Rb3KI8 [Cm] / r²SCAN (remark: doubtful) / effective mass of electrons: 0.50 m₀
CdBe₂S₂Se [Imm2, #44] / r2SCAN+D4 / effective mass of electrons: 0.45 m₀